{"compound": "aqueous equilibrium [Au(H2O)2]⁺ + C2O4²⁻ ⇌ [Au(C2O4)(H2O)]⁻ + H2O", "system": "ligand, in any protonation state: oxalate", "method": "ωB97M-V/C-PCM//B3LYP-D4 with no outer waters", "remark": "the same calculation in ωB97M-V/SMD missed its lab check", "log10 of the stability constant at 25 °C": 15.3}
{"compound": "RuCpEt(CO)2 adsorbed on hydroxylated α-Al2O3(0001), with 15.3 bridging OH per nm²", "system": "molecularly adsorbed at 0.73 per nm²", "method": "rev-vdW-DF2//r2SCAN+rVV10", "remark": "not checked against measurements", "adsorption energy (negative if bound) [eV]": -0.71}
{"compound": "α-cristobalite SiO2(101) surface with 4.9 single silanol groups per nm²", "system": "band of the antisymmetric Si-H stretch of SiH3 bonded to O (one mode per cell) at the reacting site after the step Hf-O-H* + SiH3(NiPr2) → Hf-O-SiH3* + HNiPr2 (earlier: HfCl4 binds at O-H and loses Cl as HCl, then H2O replaces the grafted group's Cl with OH, releasing HCl (three times)), cell area 1.6 nm²", "method": "PBEsol", "remark": "the product may have lower forms", "d_avg of the bonds involved in the stretching mode [Å]": 1.499}
{"compound": "MgO", "space_group": "Fm-3m", "system": "Y on Mg's site, charge +1", "method": "HSE06", "on-site IFC of Y (isotropic) [eV/Å²]": 24.0}
{"compound": "gaseous FeBr(CO)2", "system": "name: bromodicarbonyliron", "method": "r2SCAN-D4//ωB97X-D3(BJ)", "remark": "a ground state's spin is unsure", "electronic energy of the doublet relative to the quartet [eV]": -0.03}
{"compound": "amorphous In-Ga-Zn oxide (In:Ga:Zn = 4:2:3)", "system": "O atom (bonded to 2 In and 1 Ga; to 1 In, 1 Ga and 1 Zn without the defect; 1.60 Å from the defect) at interstitial H (charge -1; as a hydroxyl; nearest metals In at 2.3 Å, In at 2.5 Å, Zn at 2.5 Å, In at 2.6 Å and In at 2.8 Å)", "method": "r²SCAN", "remark": "not checked against measurements; a learned potential made the glass; metals trap two of the electrons, and in HSE06 such forms are almost never as stable as charge +1; without the cell's charged background, about 0.2 eV higher per unit of positive charge; with the core hole its sign may differ", "O 1s XPS binding energy shift (initial-state approximation) referenced to the mean of all O sites in the defect-free film [eV]": -0.10, "initial-state O 1s core-level shift (CLS) from the same atom's binding energy in the pristine structure [eV]": -0.26}
{"compound": "reaction Mo(CO)6* + O* → Mo(CO)5* + CO2* on Mo(110) precovered with 9.1 O per nm²", "system": "surface cell area 1.75 nm²", "method": "r2SCAN+rVV10//rev-vdW-DF2", "remark": "the same calculation in rev-vdW-DF2 missed its lab check on clean surfaces' barriers; the barrier may be too high, as the path starts above the reactants' lowest state; the saddle has no imaginary mode on a rigid slab; the clean surface's cell may differ in width", "E_TS(covered) − E_TS(clean), both relative to the gas phase [eV]": 2.61}
{"compound": "the gas-phase reaction HfCp2Cl2 + HOSiH2OSiH2OH → Hf(OSiH2OSiH2OH)CpCl2 + CpH", "system": "path: direct proton transfer from the second OH; second reactant: a molecular model of a pair of neighbouring silanols; surface modeled: silica", "method": "transition-state theory with Eckart tunneling on PW6B95-D3(BJ)//ωB97X-D3(BJ)", "remark": "not checked against measurements; part of the path wasn't followed, so the barrier may be higher; a far lower saddle may exist", "base-10 logarithm of the limiting high-pressure rate constant k_∞ in cm³ molecule⁻¹ s⁻¹ at 100 °C": -22.6, "base-10 logarithm of the limiting high-pressure rate constant k_∞ in cm³ molecule⁻¹ s⁻¹ at 200 °C": -21.6, "base-10 logarithm of the limiting high-pressure rate constant k_∞ in cm³ molecule⁻¹ s⁻¹ at 300 °C": -20.9, "base-10 logarithm of the limiting high-pressure rate constant k_∞ in cm³ molecule⁻¹ s⁻¹ at 400 °C": -20.3}